Computed values

compound & symmetry & case & functional & volume [Å³/atom] \\
\hline
Li$_2$InGaSe$_4$ (lithium indium gallium selenide) & #121 & - & r2SCAN+SOC & 25 \\
Au$_2$AgInSb (gold silver indium antimonide) & #156 & - & PET-OMat-S (machine-learned potential) & 23 \\
Li$_2$MgSnSe$_4$ (lithium magnesium tin selenide) & #82 & - & hybrid DFT (HSE06) & 26 \\
InAl$_2$As$_3$ (indium aluminum arsenide) & #44 & - & PET-MAD-S 1.6 (machine-learned potential) & 25 \\
Y2CrN & C2/m & - & PET-OMat-S (machine-learned potential) & 20 \\
intermetallic AgPd & #156 & - & r2SCAN+SOC & 16 \\
Co$_2$AlSi$_3$ (cobalt aluminum silicide) & #224 & - & DFT-PBEsol & 13 \\
intermetallic Ta$_5$V & #123 & - & hybrid DFT (HSE06) & 17 \\
Ca$_2$ZnAuN (calcium zinc gold nitride) & #123 & - & BLYP & 20 \\
GaAl3N2P2 & P3m1 & - & DFT (r2SCAN) & 15 \\
SrNiGe$_3$ (strontium nickel germanide) & #42 & - & DFT-PBEsol & 19 \\
CdI2-type calcium iodide & - & - & HSE06+D3 & 42 \\
intermetallic Pd$_3$PtIn$_4$ & #6 & - & PET-MAD-S 1.6 (machine-learned potential) & 18 \\
Zr$_2$Sb (zirconium antimonide) & #129 & - & PET-OMAD-S (machine-learned potential) & 22 \\
Mg6La4AgAu & Fmm2 & - & hybrid DFT (HSE06) & 27 \\
CsRb$_2$BiF$_6$ (cesium rubidium bismuth fluoride) & #146 & - & HISS+SOC & 24 \\
NbCoGe (niobium cobalt germanide) & #186 & - & HSE12s+SOC & 14 \\
intermetallic TiAgCuSn & #216 & - & DFT-PBEsol & 16 \\
intermetallic ZrInSn & #63 & - & DFT-PBEsol & 22 \\
ordered BeS$_{0.5}$Se$_{0.5}$ & #122 & external pressure of 15 GPa & DFT (LDA) & 13 \\
NaAuI$_2$ (sodium gold iodide) & #194 & - & PET-OMAD-S (machine-learned potential) & 42 \\
intermetallic MgZrIrCo & #216 & - & HISS & 15 \\
BaGaAlS$_4$ (barium gallium aluminum sulfide) & #125 & - & r2SCAN+D4 & 26 \\
ZnMg3SeTeS2 & Pmm2 & - & r2SCAN+D4 & 25 \\
In$_2$SnSTe$_2$ & #156 & - & AM05 & 28 \\
intermetallic TaMoIr$_2$ & #65 & - & DFT (r2SCAN) & 15 \\
InAlSe$_3$ (indium aluminum selenide) & #12 & external pressure of 1.5 GPa & rVV10 & 26 \\
ordered Sn$_{0.2}$Ge$_{0.4}$Si$_{0.4}$ & #44 & - & r2SCAN+SOC & 24 \\
Al2PSb & R3m & at 3 GPa & DFT (r2SCAN) & 24 \\
intermetallic TiW$_2$Sn & #40 & - & SevenNet-0 (machine-learned potential) & 17 \\
BeCd$_2$HgTe$_4$ (beryllium cadmium mercury telluride) & #121 & - & DFT (LDA) & 30 \\
intermetallic Pd$_9$In$_2$Sn & #164 & - & hybrid DFT (HSE06) & 16 \\